Computed values

3C-SiC, Pt atom occupying a C lattice site; r2SCAN with HSE06 band edges (remark: a charge may not be stable); zero phonon line (hole capture at charge +1) 1.89 eV; relaxation energy (hole capture at charge +1) 0.44 eV; mean phonon energy (hole capture at charge +1) 58 meV; classical barrier to nonradiative capture (hole capture at charge +1) 1.20 eV; emission width at 300 K (hole capture at charge +1) 0.42 eV
AlN, Ru interstitial; HSE06 (remark: a lower state may be missing; this method missed its lab check on levels); zero phonon line (hole capture at charge +1) 3.44 eV; relaxation energy (hole capture at charge +1) 1.43 eV; mean phonon energy (hole capture at charge +1) 54 meV; classical barrier to nonradiative capture (hole capture at charge +1) 0.71 eV; emission peak if radiative (hole capture at charge +1) 2.01 eV; emission width at 300 K (hole capture at charge +1) 0.74 eV
ferroelectric orthorhombic ZrO$_{2}$, Mn interstitial; r2SCAN with HSE06 band edges (remark: a lower state may be missing); zero phonon line (electron capture at charge +3) 2.89 eV; relaxation energy (electron capture at charge +3) 0.97 eV; mean phonon energy (electron capture at charge +3) 61 meV; lower bound on the Huang Rhys factor (electron capture at charge +3) 15.9; classical barrier to nonradiative capture (electron capture at charge +3) 0.95 eV; emission width at 300 K (electron capture at charge +3) 0.63 eV
rhombohedral ZnInGaO$_{4}$ (R3m, No. 160), Cr atom occupying a Ga lattice site; r2SCAN with HSE06 band edges (remark: this method missed its lab check on levels); zero phonon line (hole capture at charge 0) 1.96 eV; relaxation energy (hole capture at charge 0) 0.96 eV; mean phonon energy (hole capture at charge 0) 67 meV; lower bound on the Huang Rhys factor (hole capture at charge 0) 14.4; classical barrier to nonradiative capture (hole capture at charge 0) 0.26 eV; emission width at 300 K (hole capture at charge 0) 0.64 eV
2H-MoS2 (P63/mmc), F on S's site; r2SCAN+rVV10 with HSE06 band edges (remark: this method missed its lab check on levels); zero phonon line (electron capture at charge +1) 0.74 eV; relaxation energy (electron capture at charge +1) 0.29 eV; mean phonon energy (electron capture at charge +1) 28 meV; lower bound on the Huang Rhys factor (electron capture at charge +1) 10.5; classical barrier to nonradiative capture (electron capture at charge +1) 0.18 eV; emission width at 300 K (electron capture at charge +1) 0.30 eV
tausonite (SrTiO$_{3}$), W interstitial; HSE06 (remark: a lower state may be missing; an unsure finite-size correction; this method missed its lab check on levels); zero phonon line (hole capture at charge +5) 2.06 eV; relaxation energy (hole capture at charge +5) 0.96 eV; mean phonon energy (hole capture at charge +5) 65 meV; lower bound on the Huang Rhys factor (hole capture at charge +5) 14.8; classical barrier to nonradiative capture (hole capture at charge +5) 0.31 eV; emission peak if radiative (hole capture at charge +5) 1.09 eV
2H-MoSe$_{2}$, Si interstitial; r2SCAN+rVV10 with HSE06 band edges (remark: a lower state may be missing); zero phonon line (hole capture at charge -2) 0.77 eV; relaxation energy (hole capture at charge -2) 0.08 eV; mean phonon energy (hole capture at charge -2) 19 meV; lower bound on the Huang Rhys factor (hole capture at charge -2) 4.4; classical barrier to nonradiative capture (hole capture at charge -2) 1.43 eV; emission width at 300 K (hole capture at charge -2) 0.16 eV
zinc-blende GeSi (F-43m), interstitial Co; r2SCAN with HSE06 band edges (remark: a lower state may be missing; a charge may not be stable); zero phonon line (hole capture at charge 0) 0.79 eV; relaxation energy (hole capture at charge 0) 0.11 eV; mean phonon energy (hole capture at charge 0) 36 meV; lower bound on the Huang Rhys factor (hole capture at charge 0) 3.0; classical barrier to nonradiative capture (hole capture at charge 0) 1.06 eV; emission width at 300 K (hole capture at charge 0) 0.19 eV